Computed values

monoclinic CuNb2O6 (P21/c), (010) surface, ending in half a plane of Cu over O, O, Nb, O, O, Nb, O, O and Cu, from the bulk band edges by hybrid DFT (HSE06) → EA 4.4 eV
(101) Cd3Te2Se surface (Cc, No. 9), terminated by Cd over CdTe2Se, from the bulk band edges by hybrid DFT (HSE06) → EA 4.4 eV
Sm2SCl4 (C2/c), (100) surface, ending in Cl over Sm, from the bulk band edges by DFT (r2SCAN) (remark: 4f levels left out) → EA 3.9 eV
(100) InTeI surface (P2_1/c, No. 14), terminated by I over Te, from the bulk band edges by r2SCAN+rVV10 → EA 4.3 eV
MgV4O10 (P-1), (01-1) surface, ending in O (out of VO) over V (out of VO) and O, from the bulk band edges by hybrid DFT (HSE06) → EA 5.9 eV
(001) YMgScSe4 surface (Imma, No. 74), terminated by half a layer of Mg over Sc2Se4, from the bulk band edges by hybrid DFT (HSE06) → EA 4.2 eV
BaCaGeS4 (P21/m), (10-1) surface, ending in Ca over 3 S, from the bulk band edges by hybrid DFT (HSE06) → EA 1.7 eV
(100) Ba2Ca2Bi2O surface (I4/mmm, No. 139), terminated by Ba2Ca2Bi2O over Ba2Ca2Bi2O, from the bulk band edges by hybrid DFT (HSE06) → EA 2.6 eV
barium molybdate(VI) (BaMoO4) (I4_1/amd, No. 141), (101) face, terminated by Ba over 2 O, from the bulk band edges by DFT (r2SCAN) → EA 1.5 eV
(10-10) CaAgSb surface (P6_3mc, No. 186), terminated by AgSb over 2 Ca, from the bulk band edges by hybrid DFT (HSE06) → EA 3.6 eV
(10-10) La3MnAlS7 surface (P6_3, No. 173), terminated by S over S and La, from the bulk band edges by hybrid DFT (HSE06) → EA 3.3 eV
(01-111) Ge3As2Se6 surface (R-3m, No. 166), terminated by Se over Ge3As2Se4, from the bulk band edges by hybrid DFT (HSE06) → EA 4.0 eV